Calculated properties

Within r²SCAN, tetragonal As$_3$Pd$_4$Sr$_2$ in I-4m2 (+0.5% biaxial strain in the (001) plane) is found to have a density of states within about 0.2 eV of the Fermi level of 0.383 states/eV per atom, an energy relative to the unstrained cell of 0.301 meV/atom and a mean in-plane stress, positive in tension of 0.676 GPa.

tetragonal YC2 in I4/mmm (+1.8% shear strain between [100] and [001]) was studied in HISS, where its density of states within about 0.2 eV of the Fermi level equals 0.211 states/eV per atom, its mean Fermi velocity equals 10.87 10⁵ m/s, its energy relative to the unstrained cell equals 0.306 meV/atom and its shear stress equals 0.404 GPa.

Within LDA, tetragonal FeIn$_3$Ir$_4$ in P4/mmm is found to have a density of states within about 0.2 eV of the Fermi level of 0.578 states/eV per atom, a spin polarisation near the Fermi level of -24.50 % and a largest spin moment on one atom of 2.988 μB.

orthorhombic CaN$_3$Ru in Cmcm was studied in HSE06, where its density of states within about 0.2 eV of the Fermi level equals 0.318 states/eV per atom.

Within r²SCAN+rVV10, orthorhombic Ag$_5$Ni in Cmmm is found to have a density of states within about 0.2 eV of the Fermi level of 0.344 states/eV per atom.

Within PBEsol, tetragonal CrMoNb$_2$ in P4/mmm is found to have a density of states within about 0.2 eV of the Fermi level of 0.735 states/eV per atom and a mean Fermi velocity of 6.312 10⁵ m/s.

orthorhombic Cl$_2$FHKV in Pmmm was studied in TASK, where its density of states within about 0.2 eV of the Fermi level equals 0.344 states/eV per atom, its spin polarisation near the Fermi level equals 100 % and its largest spin moment on one atom equals 2.017 μB.

tetragonal P$_3$Rh$_4$Sr in P4/mmm was studied in optB88-vdW, where its density of states within about 0.2 eV of the Fermi level equals 0.354 states/eV per atom.